Simulation summary

Within revTPSS, PtSi (F4̄3m) is found to have a density of states within about 0.2 eV of the Fermi energy of 0.398 states/eV per atom, a Fermi velocity averaged over the Fermi surface of 9.717 10⁵ m/s and a total-energy difference E − E_Pnma of 482.2 meV per atom.
Within SCAN, NbSi₃C₂Ge₂ (Amm2) (at 10 GPa) is found to have a density of states within about 0.2 eV of the Fermi energy of 0.276 states/eV per atom.
Within DFT (PBEsol), NbO₂ (I4₁/amd) (-0.5% uniaxial strain along [110]) is found to have a density of states within about 0.2 eV of the Fermi energy of 0.244 states/eV per atom, a strain energy per atom of 0.243 meV per atom and an applied uniaxial stress (σ > 0 for tension) of -1.190 GPa.
Hf2W (Fmmm) was studied in DFT (PBEsol), where its density of states within about 0.2 eV of the Fermi energy equals 1.351 states/eV per atom and its Fermi velocity averaged over the Fermi surface equals 3.578 10⁵ m/s.